First-principles data

[r2SCAN+rVV10] tetragonal (P42/nmc) Hf0.5Zr0.5O2 with Bi on 12.5% of the cation sites and compensating vacancies on 3.12% of the O sites, stress-free, one quasi-random Hf14Zr14Bi4O62 cell (remark: the tetragonal cell is distorted, and is tetragonal only on average): mass per unit volume = 8.491 g cm⁻³, effective frequency of the polar phonons = 229 1/cm